Computed values

When PtSrGe$_2$ [R$\bar{3}$m] is calculated with r²SCAN, the ħω_p is 4.67 eV, the Fermi-surface rms average of v$_F$ is 7.76 ×10⁵ m/s, the interconnect figure of merit ρλ is 18.0 ×10⁻¹⁶ Ω m², the minimum plasma frequency is 3.50 eV, the max. plasma freq. is 5.16 eV and the resistivity–mean free path product along the best axis is 14.8 ×10⁻¹⁶ Ω m².
When Zn$_5$Ni$_6$Mn [Cmmm] is calculated with r²SCAN, the ħω_p is 4.26 eV, the Fermi-surface rms average of v$_F$ is 5.29 ×10⁵ m/s, the interconnect figure of merit ρλ is 15.6 ×10⁻¹⁶ Ω m², the minimum plasma frequency is 2.74 eV, the max. plasma freq. is 5.31 eV and the resistivity–mean free path product along the best axis is 10.7 ×10⁻¹⁶ Ω m².
When Al$_2$Cu$_9$La [I4$_1$/amd] is calculated with r²SCAN, the ħω_p is 4.27 eV, the Fermi-surface rms average of v$_F$ is 4.33 ×10⁵ m/s, the interconnect figure of merit ρλ is 12.9 ×10⁻¹⁶ Ω m², the minimum plasma frequency is 4.22 eV, the max. plasma freq. is 4.36 eV and the resistivity–mean free path product along the best axis is 11.8 ×10⁻¹⁶ Ω m².
We ran r2SCAN+U on Np$_2$K$_5$F$_{12}$ [P$\bar{1}$] and found that its ħω_p is 0.24 eV, its Fermi-surface rms average of v$_F$ is 0.28 ×10⁵ m/s, its interconnect figure of merit ρλ is 265 ×10⁻¹⁶ Ω m², its minimum plasma frequency is 0.02 eV, its max. plasma freq. is 0.41 eV and its resistivity–mean free path product along the best axis is 90.3 ×10⁻¹⁶ Ω m².
When Pb$_3$Sr [Pm$\bar{3}$m] is calculated with r²SCAN, the ħω_p is 4.27 eV, the Fermi-surface rms average of v$_F$ is 8.86 ×10⁵ m/s and the interconnect figure of merit ρλ is 25.9 ×10⁻¹⁶ Ω m².
We ran r²SCAN on Fe$_5$GeB$_2$ [I4/mcm] and found that its ħω_p is 3.61 eV, its Fermi-surface rms average of v$_F$ is 3.37 ×10⁵ m/s, its interconnect figure of merit ρλ is 15.2 ×10⁻¹⁶ Ω m², its minimum plasma frequency is 3.55 eV, its max. plasma freq. is 3.64 eV and its resistivity–mean free path product along the best axis is 14.0 ×10⁻¹⁶ Ω m².
When Y$_3$CSb [Cmcm] is calculated with r²SCAN, the ħω_p is 1.62 eV, the Fermi-surface rms average of v$_F$ is 1.89 ×10⁵ m/s, the interconnect figure of merit ρλ is 38.8 ×10⁻¹⁶ Ω m², the minimum plasma frequency is 1.10 eV, the max. plasma freq. is 2.18 eV and the resistivity–mean free path product along the best axis is 22.6 ×10⁻¹⁶ Ω m².
We ran r²SCAN on Zn$_3$AgSr$_2$Ge$_4$ [P$\bar{4}$m2] and found that its ħω_p is 4.09 eV, its Fermi-surface rms average of v$_F$ is 6.69 ×10⁵ m/s, its interconnect figure of merit ρλ is 21.7 ×10⁻¹⁶ Ω m², its minimum plasma frequency is 3.08 eV, its max. plasma freq. is 4.51 eV and its resistivity–mean free path product along the best axis is 18.7 ×10⁻¹⁶ Ω m².
We ran r2SCAN+rVV10 on Ca3Pd2Sb4 [C2/m] and found that its ħω_p is 2.87 eV, its Fermi-surface rms average of v$_F$ is 4.30 ×10⁵ m/s, its interconnect figure of merit ρλ is 27.6 ×10⁻¹⁶ Ω m², its minimum plasma frequency is 1.90 eV, its max. plasma freq. is 3.31 eV and its resistivity–mean free path product along the best axis is 21.6 ×10⁻¹⁶ Ω m².
When Co$_4$MnGe$_6$ [I$\bar{4}$2m] is calculated with r²SCAN, the ħω_p is 2.80 eV, the Fermi-surface rms average of v$_F$ is 3.92 ×10⁵ m/s, the interconnect figure of merit ρλ is 26.2 ×10⁻¹⁶ Ω m², the minimum plasma frequency is 2.04 eV, the max. plasma freq. is 3.11 eV and the resistivity–mean free path product along the best axis is 21.8 ×10⁻¹⁶ Ω m².
When NiTeSe$_2$ [R$\bar{3}$m] is calculated with r²SCAN, the ħω_p is 4.01 eV, the Fermi-surface rms average of v$_F$ is 5.21 ×10⁵ m/s, the interconnect figure of merit ρλ is 16.8 ×10⁻¹⁶ Ω m², the minimum plasma frequency is 2.12 eV, the max. plasma freq. is 4.68 eV and the resistivity–mean free path product along the best axis is 12.6 ×10⁻¹⁶ Ω m².
We ran r²SCAN on FeRhIr2 [Pmm2] and found that its ħω_p is 4.78 eV, its Fermi-surface rms average of v$_F$ is 3.57 ×10⁵ m/s, its interconnect figure of merit ρλ is 9.06 ×10⁻¹⁶ Ω m², its minimum plasma frequency is 2.96 eV, its max. plasma freq. is 6.53 eV and its resistivity–mean free path product along the best axis is 5.56 ×10⁻¹⁶ Ω m².
We ran r²SCAN on Sn$_4$RhNiSr$_2$ [Amm2] and found that its ħω_p is 4.27 eV, its Fermi-surface rms average of v$_F$ is 6.51 ×10⁵ m/s, its interconnect figure of merit ρλ is 18.0 ×10⁻¹⁶ Ω m², its minimum plasma frequency is 3.58 eV, its max. plasma freq. is 4.75 eV and its resistivity–mean free path product along the best axis is 14.3 ×10⁻¹⁶ Ω m².
When MoNpC$_2$ [Pnma] is calculated with r²SCAN, the ħω_p is 2.23 eV, the Fermi-surface rms average of v$_F$ is 2.35 ×10⁵ m/s, the interconnect figure of merit ρλ is 24.9 ×10⁻¹⁶ Ω m², the minimum plasma frequency is 1.55 eV, the max. plasma freq. is 2.63 eV and the resistivity–mean free path product along the best axis is 18.4 ×10⁻¹⁶ Ω m².
We ran r²SCAN on Zr2Pd9In [I4mm] and found that its ħω_p is 3.10 eV, its Fermi-surface rms average of v$_F$ is 3.73 ×10⁵ m/s, its interconnect figure of merit ρλ is 23.0 ×10⁻¹⁶ Ω m², its minimum plasma frequency is 2.84 eV, its max. plasma freq. is 3.22 eV and its resistivity–mean free path product along the best axis is 19.5 ×10⁻¹⁶ Ω m².
When Bi$_8$Rh$_3$Y$_4$ [P$\bar{4}$m2] is calculated with r2SCAN+rVV10, the ħω_p is 4.04 eV, the Fermi-surface rms average of v$_F$ is 5.08 ×10⁵ m/s, the interconnect figure of merit ρλ is 17.8 ×10⁻¹⁶ Ω m², the minimum plasma frequency is 1.51 eV, the max. plasma freq. is 4.83 eV and the resistivity–mean free path product along the best axis is 12.7 ×10⁻¹⁶ Ω m².
We ran r²SCAN on TlMnTeO6 [P312, no. 149] and found that its ħω_p is 1.76 eV, its Fermi-surface rms average of v$_F$ is 2.58 ×10⁵ m/s, its interconnect figure of merit ρλ is 47.3 ×10⁻¹⁶ Ω m², its minimum plasma frequency is 1.54 eV, its max. plasma freq. is 2.13 eV and its resistivity–mean free path product along the best axis is 33.2 ×10⁻¹⁶ Ω m².
When AlMgBaGe$_2$ [I$\bar{4}$m2] is calculated with r²SCAN, the ħω_p is 3.75 eV, the Fermi-surface rms average of v$_F$ is 5.87 ×10⁵ m/s, the interconnect figure of merit ρλ is 22.5 ×10⁻¹⁶ Ω m², the minimum plasma frequency is 2.94 eV, the max. plasma freq. is 4.99 eV and the resistivity–mean free path product along the best axis is 13.6 ×10⁻¹⁶ Ω m².
When CoZr$_2$P [P2$_1$/m] is calculated with r²SCAN, the ħω_p is 2.30 eV, the Fermi-surface rms average of v$_F$ is 2.25 ×10⁵ m/s, the interconnect figure of merit ρλ is 22.5 ×10⁻¹⁶ Ω m², the minimum plasma frequency is 1.98 eV, the max. plasma freq. is 2.46 eV and the resistivity–mean free path product along the best axis is 20.0 ×10⁻¹⁶ Ω m².
When OsCeSi$_3$ [I4mm] is calculated with r²SCAN, the ħω_p is 2.30 eV, the Fermi-surface rms average of v$_F$ is 2.47 ×10⁵ m/s, the interconnect figure of merit ρλ is 26.8 ×10⁻¹⁶ Ω m², the minimum plasma frequency is 2.29 eV, the max. plasma freq. is 2.30 eV and the resistivity–mean free path product along the best axis is 24.4 ×10⁻¹⁶ Ω m².
When AuRh$_4$Sr$_2$Sb$_3$ [P$\bar{4}$m2] is calculated with r²SCAN, the ħω_p is 3.19 eV, the Fermi-surface rms average of v$_F$ is 3.61 ×10⁵ m/s, the interconnect figure of merit ρλ is 18.4 ×10⁻¹⁶ Ω m², the minimum plasma frequency is 2.41 eV, the max. plasma freq. is 3.52 eV and the resistivity–mean free path product along the best axis is 15.0 ×10⁻¹⁶ Ω m².
We ran r2SCAN+rVV10 on La$_6$Sb$_3$Se$_2$S [C2/m] and found that its ħω_p is 3.25 eV, its Fermi-surface rms average of v$_F$ is 5.37 ×10⁵ m/s, its interconnect figure of merit ρλ is 26.0 ×10⁻¹⁶ Ω m², its minimum plasma frequency is 3.09 eV, its max. plasma freq. is 3.51 eV and its resistivity–mean free path product along the best axis is 22.4 ×10⁻¹⁶ Ω m².
When La$_3$P$_2$Se [P$\bar{3}$m1] is calculated with r2SCAN+rVV10, the ħω_p is 3.33 eV, the Fermi-surface rms average of v$_F$ is 6.68 ×10⁵ m/s, the interconnect figure of merit ρλ is 30.2 ×10⁻¹⁶ Ω m², the minimum plasma frequency is 2.47 eV, the max. plasma freq. is 3.69 eV and the resistivity–mean free path product along the best axis is 25.0 ×10⁻¹⁶ Ω m².
We ran r²SCAN on In$_2$Ag$_9$Ca$_3$ [Immm] and found that its ħω_p is 4.40 eV, its Fermi-surface rms average of v$_F$ is 6.43 ×10⁵ m/s, its interconnect figure of merit ρλ is 18.1 ×10⁻¹⁶ Ω m², its minimum plasma frequency is 3.68 eV, its max. plasma freq. is 5.22 eV and its resistivity–mean free path product along the best axis is 13.5 ×10⁻¹⁶ Ω m².
We ran r²SCAN on VCuZn3 [C2/m] and found that its ħω_p is 3.22 eV, its Fermi-surface rms average of v$_F$ is 3.76 ×10⁵ m/s, its interconnect figure of merit ρλ is 20.5 ×10⁻¹⁶ Ω m², its minimum plasma frequency is 2.66 eV, its max. plasma freq. is 3.78 eV and its resistivity–mean free path product along the best axis is 15.8 ×10⁻¹⁶ Ω m².
We ran r²SCAN on SnIr$_2$LaAs [P4/nmm] and found that its ħω_p is 3.54 eV, its Fermi-surface rms average of v$_F$ is 5.57 ×10⁵ m/s, its interconnect figure of merit ρλ is 22.7 ×10⁻¹⁶ Ω m², its minimum plasma frequency is 2.52 eV, its max. plasma freq. is 3.96 eV and its resistivity–mean free path product along the best axis is 18.2 ×10⁻¹⁶ Ω m².
We ran r²SCAN on Al$_3$Pt$_3$Pd$_2$ [Immm] and found that its ħω_p is 5.48 eV, its Fermi-surface rms average of v$_F$ is 7.07 ×10⁵ m/s, its interconnect figure of merit ρλ is 12.9 ×10⁻¹⁶ Ω m², its minimum plasma frequency is 4.81 eV, its max. plasma freq. is 6.57 eV and its resistivity–mean free path product along the best axis is 9.90 ×10⁻¹⁶ Ω m².
When FeCo4Zn [Cmmm] is calculated with r²SCAN, the ħω_p is 6.39 eV, the Fermi-surface rms average of v$_F$ is 5.02 ×10⁵ m/s, the interconnect figure of merit ρλ is 9.13 ×10⁻¹⁶ Ω m², the minimum plasma frequency is 6.30 eV, the max. plasma freq. is 6.58 eV and the resistivity–mean free path product along the best axis is 8.02 ×10⁻¹⁶ Ω m².
We ran r²SCAN on Ag$_3$Cu$_2$Sc$_3$ [P$\bar{6}$2m] and found that its ħω_p is 3.11 eV, its Fermi-surface rms average of v$_F$ is 3.50 ×10⁵ m/s, its interconnect figure of merit ρλ is 19.3 ×10⁻¹⁶ Ω m², its minimum plasma frequency is 2.77 eV, its max. plasma freq. is 3.69 eV and its resistivity–mean free path product along the best axis is 14.9 ×10⁻¹⁶ Ω m².
We ran r²SCAN on IrPdAl2 [Fm-3m] and found that its ħω_p is 7.12 eV, its Fermi-surface rms average of v$_F$ is 8.21 ×10⁵ m/s and its interconnect figure of merit ρλ is 8.51 ×10⁻¹⁶ Ω m².
We ran r²SCAN on PtRh$_9$V$_2$ [P4/mmm] and found that its ħω_p is 4.72 eV, its Fermi-surface rms average of v$_F$ is 3.70 ×10⁵ m/s, its interconnect figure of merit ρλ is 9.20 ×10⁻¹⁶ Ω m², its minimum plasma frequency is 3.87 eV, its max. plasma freq. is 5.09 eV and its resistivity–mean free path product along the best axis is 8.00 ×10⁻¹⁶ Ω m².
We ran r²SCAN on PdCoCuS$_4$ [Imma] and found that its ħω_p is 0.27 eV, its Fermi-surface rms average of v$_F$ is 1.48 ×10⁵ m/s, its minimum plasma frequency is 0.25 eV, its max. plasma freq. is 0.30 eV and its resistivity–mean free path product along the best axis is 969 ×10⁻¹⁶ Ω m².